HfSnS2Se2, two-dimensional structure, uniaxial ε = +1.5% along the shortest lattice translation by GGA-PBE => strain energy 1.711 meV per atom, uniaxial membrane stress (negative in compression) 0.929 N/m
W6Cr7 (space group R-3m), +1.5% isotropic strain within the (0001) plane by GGA-PBE => strain energy 9.478 meV per atom, half-trace of the in-plane stress tensor (compression negative) 7.342 GPa
Cs4HfSnCl12 (space group R-3m), under biaxial strain of +3% in the (10-10) plane, other dimensions fixed by PET-OMat-S (machine-learned potential) => strain energy 3.415 meV per atom, half-trace of the in-plane stress tensor (compression negative) 0.483 GPa
w-InN, under biaxial strain of -4.5% in the (10-10) plane, other dimensions fixed by r²SCAN => strain energy 69.86 meV per atom, half-trace of the in-plane stress tensor (compression negative) -16.99 GPa
ZrO2 (space group P42/nmc), -4.5% biaxial strain in the (100) plane, other dimensions held by PET-MAD-S 1.6 (machine-learned potential) => strain energy 62.09 meV per atom, half-trace of the in-plane stress tensor (compression negative) -21.93 GPa
MoWO6 (space group P4mm), -2.4% uniaxial strain along [110] by GGA-PBE => strain energy 10.59 meV per atom, uniaxial stress (tension positive) -9.741 GPa
alpha-quartz GeO2 (space group P3221), -2% isotropic strain within the (10-10) plane by GGA-PBE => strain energy 3.481 meV per atom, half-trace of the in-plane stress tensor (compression negative) -1.655 GPa
zinc-blende GaSb (space group F-43m), under biaxial strain of +4.5% in the (001) plane, other dimensions fixed by PW91 => strain energy 34.25 meV per atom, half-trace of the in-plane stress tensor (compression negative) 3.846 GPa
trigonal Te, uniaxial ε_[1-100] = -4.5%, ε⊥ = 0 by PET-OMat-S+D3(BJ) (machine-learned potential) => strain energy 9.961 meV per atom, uniaxial stress (tension positive) -2.255 GPa
Pd2GeSi (space group P21/m), -1.2% isotropic strain within the (001) plane by PET-OMat-S (machine-learned potential) => strain energy 2.324 meV per atom, half-trace of the in-plane stress tensor (compression negative) -1.987 GPa
KNaCo4Se4 (space group C2/m), +1.5% biaxial strain in the (001) plane by SevenNet-l3i5 (machine-learned potential) => strain energy 1.771 meV per atom, half-trace of the in-plane stress tensor (compression negative) 0.960 GPa
hcp Pd (space group P63/mmc), +4.5% shear strain between [1-100] and [0001] by CHGNet 0.3.0 (machine-learned potential) => strain energy 2.224 meV per atom, tangential stress 1.031 GPa